First-principles data

GaAs:Sb (F-43m, N_Sb = 3.4×10²⁰ cm⁻³, 1.56% of As sites), neutral dopants on a regular lattice, r2SCAN cell of the dopant-free crystal, SOC off
functional: LAK on r2SCAN geometries
remark: not checked against measurements
number of free charge carriers in the host bands per impurity atom: 0.00

GaAs (F-43m) with a substitutional phosphorus concentration of 1.4×10²¹ cm⁻³ (6.25% of the arsenic sublattice), neutral dopants on a regular lattice, r2SCAN cell of the dopant-free crystal, SOC off
functional: DFT (r2SCAN)
remark: not checked against measurements
number of free charge carriers in the host bands per impurity atom: 0.00

β-Ga2O3 (C2/m) with substitutional Re_Ga at a concentration of 3.2×10²¹ cm⁻³ (8.33% of Ga sites), r2SCAN cell dimensions of the dopant-free crystal, periodic neutral dopants on 6-coordinate sites with O ligands, spin-orbit effects excluded
functional: HSE06 on r2SCAN geometries
remark: not checked against measurements; one dopant per cell can't show mixed charge states
number of free charge carriers in the host bands per impurity atom: 0.00

3C-SiC (F-43m) containing 1.5×10²¹ cm⁻³ of substitutional O_Si (3.12% of the Si sublattice), periodic neutral dopants on C_2v sites, pristine r2SCAN cell, no SOC
functional: TASK on r2SCAN geometries
remark: not checked against measurements; one dopant per cell can't show mixed charge states
number of free charge carriers in the host bands per impurity atom: 0.00

4H-SiC (P63mc) doped with 7.6×10²⁰ cm⁻³ V (1.56% of the Si sublattice), ordered array of neutral impurities on quasi-cubic (k) sites, 4 nearest-neighbor C, pure host's r2SCAN lattice, local symmetry C_1h, spin-orbit coupling neglected
functional: LAK on r2SCAN geometries
remark: not checked against measurements; another form is close in energy, and other methods may prefer it; one dopant per cell can't show mixed charge states
number of free charge carriers in the host bands per impurity atom: 0.00

crystalline InGaZnO4 (R3m) at a substitutional Lu doping level of 1.4×10²¹/cm³ (Ga-site fraction 11.1%), periodically doped crystal, Ga and Zn segregated by layer, neutral dopants, cell held at the pristine r2SCAN size and shape, no spin-orbit interaction
functional: DFT (r2SCAN)
remark: not checked against measurements
number of free charge carriers in the host bands per impurity atom: 0.00

4H-SiC (P63mc) with Cd on 1.56% of the C sites (7.6×10²⁰ cm⁻³), periodic array of neutral dopants, site beside 4 Si (hexagonal), at the undoped r2SCAN lattice, site symmetry 3m, no spin-orbit coupling
functional: HSE06 on r2SCAN geometries
remark: not checked against measurements; one dopant per cell can't show mixed charge states
number of free charge carriers in the host bands per impurity atom: 0.00